formula	system	functional	remark	result
clean monoclinic HfO2(-111) slab	C atom (bonded to 3 H and N; C-N 1.43 Å) of intact adsorbed Ta(NMe2)5, coverage 0.76 × 10¹⁴ cm⁻²	PBEsol ΔSCF on r2SCAN+rVV10 geometries	not checked against measurements; partly dissociated, with a bond stretched by over 18%	ΔE_B(C 1s) relative to C bonded to 3 H and N in the free Ta(NMe2)5 molecule 0.15 eV
adsorbate-free Ru(0001)	C atom (bonded to H and 2 C, and to 2 Ru of the surface; one of 2 alike) of intact adsorbed (2,4-dimethylpentadienyl)(ethylcyclopentadienyl)ruthenium, coverage 0.99 × 10¹⁴ cm⁻²	RPBE ΔSCF on r2SCAN+rVV10 geometries	not checked against measurements; partly dissociated, with a bond stretched by over 18%	core-level C 1s binding-energy shift (relative to C bonded to H, 2 C and Ru in gaseous Ru(EtCp)(dmpd), a mean over 2 such atoms, after adding the adsorbate-free surface's work function) -0.21 eV